Simulation summary

•Si≡C3 center with O added close to the SiO2/4H-SiC{0001} interface, 0.8 Å from the SiO2/4H-SiC(0001) Si-face interface (interface 1), on the 4H-SiC side / HISS (remark: one site in one model; the site was built around H, so may be tight; a lower structure may be missing; the passivant also bonds to other atoms; the defect moves or rebonds away from this site; not checked against measurements) / E_b(O) at constant q = +1 (vs. free O atom, E_b > 0 means bound): 3.40 eV / binding energy with respect to free atomic oxygen (positive when bound) for E_F at the valence band edge of 4H-SiC: 3.40 eV
a Si dangling bond (backed by two N and one O) with added O near the interface of Si4O5N2 on Si(001), 1.9 Å into the amorphous Si4O5N2 from interface 1 / DFT-r2SCAN (remark: one site in one model; the site was built around H, so may be tight; a lower structure may be missing; the passivant also bonds to other atoms; not checked against measurements) / E_b(O) at constant q = -1 (vs. free O atom, E_b > 0 means bound): 7.95 eV / dissociation energy to release a free O atom with the Fermi level at the VBM of Si (positive if bound): 5.91 eV / energy gained on binding a free oxygen atom when the Fermi level lies at silicon mid-gap: 6.66 eV / O binding energy with respect to the isolated atom, Fermi energy at the conduction-band edge of Si (positive if binding is favourable): 7.35 eV
N vacancy with added O near the interface of Al2O3 on GaN(0001), 1.5 Å deep in GaN, interface 1, Ga-face (0001) GaN/Al2O3 / HISS (remark: one site in one model; the defect moves or rebonds away from this site; includes a wider rearrangement of the stack; not checked against measurements) / E_b(O) at constant q = +1 (vs. free O atom, E_b > 0 means bound): 6.87 eV / binding energy with respect to free atomic oxygen (positive if favorable) for a Fermi level at the GaN valence band edge: 3.05 eV / E_bind(O) (isolated-atom reference, exothermic positive, E_F at midgap of GaN): 6.87 eV